Simulation summary

We ran DFT (r2SCAN) on barium aluminum fluoride (Ba2AlF7) [P42/m, tetragonal] and found that its electronic permittivity by r2SCAN is 2.09.